Simulation summary

1T-hafnium disulfide in P$\bar{3}$m1, (0001) plane strained biaxially by -1% by PET-MAD-S 1.6+D3(BJ) (machine-learned potential) -> average volume per atom 22.0 Å³/atom
rocksalt lead selenide in Fm$\bar{3}$m by GW (G0W0 from PBE) -> calculated direct band gap 0.713 eV [observed: smallest direct gap = 0.29 eV (rocksalt, 300 K)]
zinc-blende AlP in F-43m by GW (G0W0 from PBEsol) -> calculated direct band gap 4.175 eV [observed: smallest direct gap = 3.62 eV (zincblende, 300 K, excitonic gap, photoluminescence)]
ordered PbS$_{0.25}$Se$_{0.75}$ in I4/mmm by GFN1-xTB (tight binding) (remark: doubtful: the cells may differ in a second way, such as a distortion that only some of them made, so their differences needn't come from the stated change) -> average volume per atom 25.3 Å³/atom
KZnVF$_6$ in Imma by PBE+U -> lattice parameter a 7.266 angstrom, lattice constant b 7.587 angstrom, c-axis length 10.61 angstrom
Hf6C5 in C2/m, +1.6% biaxial strain in the (001) plane by LDA -> calculated band gap E$_g$ 0.00 eV
ordered Hg$_{0.5}$Zn$_{0.5}$Se$_{0.5}$Te$_{0.5}$ in R3m by PBEsol -> mean density of states in a window of roughly ±0.2 eV centred on E$_F$ 0.504 states/eV per atom, ⟨v$_F$⟩ 5.616 10⁵ m/s
Fe$_4$As in P$\bar{4}$3m by AM05 -> net magnetic moment μ 1.79 Bohr magnetons per atom